| Formula | Theory | Result |
|---|---|---|
| Σ5(210) GB in Cu with P substituted at the compressed site (2× supercell) | r2SCAN (VASP, on a learned potential's structure, cutoff ev: 450, mesh ang: 32) | segregation energy per defect -0.97 eV; boundary energy 0.47 J/m² |
| Σ11(113) Ir GB with H inserted interstitially at position 1 | r2SCAN meta-GGA | segregation energy per defect -0.42 eV; boundary energy 0.0500 J/m²; excess volume 0.268 Å; specific resistance 0.329 fΩ m² |
| Mo Σ13(510) GB with interstitial O at site 1 | LDA (VASP, on a learned potential's structure, mesh ang: 32) | segregation energy per defect -2.14 eV; boundary energy 0.53 J/m² |
| Ir Σ5(210) GB with Cl substituting for Ir at the expanded site | r2SCAN (our DFT code, on a learned potential's structure, grain ang: 14, mesh ang: 24, relaxed ang: 10) | segregation energy per defect -2.31 eV |